Calculations on the (10-10) surface of wurtzite AlN in P63mc (10.8 Å film) with DFT (LDA) yield a surface energy of 2.49 J/m².